Computed values

crystal, case, theory, remark, Fermi-referenced Al 2p3/2 XPS binding energy calibrated to a single measured peak [eV], Al 2p3/2 BE shift from the substrate signal [eV], initial-state contribution to the substrate-referenced aluminum 2p3/2 binding-energy shift [eV], final-state contribution to the Al 2p3/2 core-level shift relative to the substrate peak [eV]
clean (111) surface of aluminum, "surface Al atom (bonded to 9 Al, and to Cl of the adsorbate; 0.1 Å above the adsorbate-free surface's top heavy atom) beside reacted SiCl4 (split into Cl3Si (on Al) and Cl (on Al)), at a coverage of 0.91/nm²", r²SCAN ΔSCF on r²SCAN+rVV10 geometries, "its lab check passed, but had no case like this; other products may be lower", 72.96, 0.31, 0.38, -0.07